Calculations on Sr2Al2GeO7 (P21) with r²SCAN yield a refractive indices for light polarised (along b) of 1.703, a refractive indices for light polarised (at θ = 3° from z and φ = 0° from x) of 1.703 and a refractive indices for light polarised (at θ = 87° from z and φ = 180° from x) of 1.705.
Measurements on CuAlS2 (I-42d) find a refractive index of 2.4 (chalcopyrite). With r²SCAN, we obtain for chalcopyrite copper aluminium disulphide a refractive indices for light polarised (across c) of 2.461 and a refractive indices for light polarised (along c) of 2.439.